First-principles data

When a 6-atom Mo cluster on α-cristobalite SiO2(101) with 4.9 NH2 per nm² (lowest heaped or upright form) is calculated with r²SCAN+rVV10 (remark: may include a change of the surface itself; the surface is metastable, as it has a lower form), the minimum intra-cluster Mo-Mo bond length is 2.21 Å, the d_min(N_surf) is 2.31 Å, the cluster charge by Bader (QTAIM) partitioning is 0.08 e, the Σm_Hirshfeld over the cluster atoms (spin only) is 0.0 μ_B and the binding energy of the cluster to the surface, relative to the free cluster in the same frozen geometry (positive if bound) is 3.30 eV.
When an O atom (bonded to 3 In and 1 Zn; 2.91 Å from the defect) at an O vacancy (charge 0; the missing O was bonded to 3 In and 1 Zn; nearest metals In at 1.8 Å, Zn at 2.4 Å, In at 2.6 Å, In at 2.7 Å and In at 3.0 Å) in amorphous oxide of In and Zn in the atomic ratio 5:1 is calculated with LAK on r²SCAN geometries (remark: such values missed their lab check; a learned potential made the glass; it may ionize in a larger cell), the C_Q(¹⁷O) is 1.28 MHz.
When a free-standing (111) slab of monoclinic (P21/c) HfO2 with 5 cation layers (adsorbate density 3 HCl/49 Å² on each face) is calculated with r²SCAN+rVV10 (remark: not checked against measurements; sensitive to the arrangement of H), the mean bond length of Cl bound to 1 cation (at the face with the lower vacuum level) is 2.50 Å, the mean Bader charge of Cl bound to 1 cation (at the face with the lower vacuum level) is -0.69 e, the mean bond length of chlorine with 2 cation neighbours on the face of lower vacuum level E_vac is 2.69 Å, the mean Bader (AIM) charge per Cl atom bonded to 2 cations at the face whose vacuum level lies lower is -0.68 e, the mean bond length of oxygen with 3 cation neighbours on the face of lower vacuum level E_vac is 2.09 Å and the mean Bader (AIM) charge per O atom bonded to 3 cations at the face whose vacuum level lies lower is -1.29 e.
We ran rev-vdW-DF2 on N substitutional at the Si site of freestanding single-layer WSi2N4 (remark: a further charge may be stable) and found that its equilibrium charge state at midgap is -1 e.
When a manganese substitutional on gallium in zinc-blende gallium arsenide (μ_tot(q = 0) = 4 μB, μ_tot(q = -1) = 5 μB) is calculated with HSE06 (remark: depends on the cell's size; such barriers missed their lab check, and real ones can be far lower), the Marcus hole-capture barrier, q = -1 is 0.04 eV.
We ran optB88-vdW//rev-vdW-DF2 on atomic Ru adsorbed on Ru(10-15) (remark: the same calculation in rev-vdW-DF2 missed its lab check) and found that its formation energy relative to the Ru bulk phase is 0.39 eV.
When Cl-doped amorphous In-Ga-O (one Cl_O, In:Ga = 1:5) (O site, originally CN = 3 with r(O–Ga) = 1.85, 1.86 Å and r(O–In) = 2.18 Å, EC − EF = 0, w.r.t. ½Cl2 and ½O2) is calculated with HSE06 (remark: a learned potential made the glass; not checked against measurements; one site in one model; includes a lasting rearrangement of the glass), the charged-state formation energy (q = -1) is 3.48 eV.
We ran HSE06 on r²SCAN+rVV10 geometries on a free-standing (011) slab of monoclinic (P21/c) ZrO2 with 8 cation layers (O-to-N exchange at 3:2, 1× per face per 38 Å² cell) (remark: not checked against measurements; the k-mesh can miss a band edge) and found that its electron affinity from the bulk CBM, averaged over both surfaces is 1.20 eV.